Simulation summary

1. amorphous InGaZnO4 (cooled at 270 K/ps), O atom (bonded to 2 In, 1 Ga and 1 Zn at 2.00 to 2.45 Å), defect-free, quenched sample 8: DFT (r2SCAN) (remark: such values missed their lab check; a learned potential made the glass) ¹⁷O NMR quadrupolar coupling parameter C_Q 2.71 MHz, ηQ 0.68